{"compound": "Sr2AgIrO6 (strontium silver iridium oxide)", "space_group": "P-1, No. 2", "system": "(100) facet, O-terminated, with O and O beneath, from the bulk band edges", "method": "DFT (r2SCAN)", "electron affinity [eV]": 5.0}
{"compound": "ZnNbO3F", "space_group": "C2/m, No. 12", "system": "(001) facet, O-terminated, with O and ZnNbF beneath, from the bulk band edges", "method": "hybrid DFT (HSE06)", "electron affinity [eV]": 2.6}
{"compound": "KGdS2", "space_group": "R-3m", "system": "(10-14) surface, ending in S over KGd, from the bulk band edges", "method": "r²SCAN+rVV10", "electron affinity [eV]": 2.5}
{"compound": "ZrCuSiAs-type LaZnAsO", "space_group": "P4/nmm, No. 129", "system": "(102) facet, ZnO-terminated, with As beneath, from the bulk band edges", "method": "hybrid DFT (HSE06)", "electron affinity [eV]": 2.8}
{"compound": "BaAg2SnSe4 (barium silver tin selenide)", "space_group": "I222, No. 23", "system": "(001) facet, AgSe2-terminated, with BaSn beneath, from the bulk band edges", "method": "r²SCAN+rVV10", "electron affinity [eV]": 4.2}
{"compound": "ZnGaAlO4 (zinc gallium aluminum oxide)", "space_group": "Imma, No. 74", "system": "(100) facet, terminated by half a plane of O, with half a plane of Al, half a plane of O and ZnGaO2 beneath, from the bulk band edges", "method": "hybrid DFT (HSE06)", "electron affinity [eV]": 3.4}
{"compound": "Ba3Sb2O", "space_group": "Pbam, No. 55", "system": "(100) facet, O-terminated, with Ba beneath, from the bulk band edges", "method": "r²SCAN+rVV10", "electron affinity [eV]": 1.3}
{"compound": "Ag2InGaTe2Se2", "space_group": "C2, No. 5", "system": "(110) facet, Ag-terminated, with Te beneath, from the bulk band edges", "method": "hybrid DFT (HSE06)", "electron affinity [eV]": 4.4}
{"compound": "SrMnO(BO3)", "space_group": "Pnma, No. 62", "system": "(001) facet, B-terminated, with 2 O beneath, from the bulk band edges", "method": "hybrid DFT (HSE06)", "electron affinity [eV]": 2.6}
{"compound": "ordered MoSe0.5S1.5", "space_group": "P-6m2, No. 187", "system": "(0001) facet, S-terminated, with Mo, S, S, Mo, S and S beneath, from the bulk band edges", "method": "hybrid DFT (HSE06)", "electron affinity [eV]": 4.4}
{"compound": "NaBr·2H2O", "space_group": "P21/c, No. 14", "system": "(010) facet, terminated by H (out of HO), with O (out of HO) and H beneath, from the bulk band edges", "method": "hybrid DFT (HSE06)", "electron affinity [eV]": 1.0}
{"compound": "BS2", "space_group": "P21/c", "system": "(100) surface, ending in S over 2 S, from the bulk band edges", "method": "hybrid DFT (HSE06)", "electron affinity [eV]": 3.2}
{"compound": "PBr7", "space_group": "Pnma, No. 62", "system": "(110) facet, Br-terminated, with half a plane of Br, Br, P, half a plane of Br, 2 Br and Br beneath, from the bulk band edges", "method": "hybrid DFT (HSE06)", "electron affinity [eV]": 4.3}
{"compound": "Sr3NF3", "space_group": "Pm-3m, No. 221", "system": "(110) facet, terminated by half a plane of Sr2F2, with SrNF beneath, from the bulk band edges", "method": "hybrid DFT (HSE06)", "remark": "The ionisation energy lies outside the usual range, so it may be wrong", "electron affinity [eV]": -0.5}
{"compound": "NaSr3NbO6 (sodium strontium niobium oxide)", "space_group": "R-3c, No. 167", "system": "(01-12) facet, terminated by half a plane of NaSr, with O beneath, from the bulk band edges", "method": "DFT (r2SCAN)", "electron affinity [eV]": -0.7}
{"compound": "LuCuS2 (lutetium copper sulfide)", "space_group": "P3m1, No. 156", "system": "(20-21) facet, S-terminated, with Cu beneath, from the bulk band edges", "method": "hybrid DFT (HSE06)", "electron affinity [eV]": 3.7}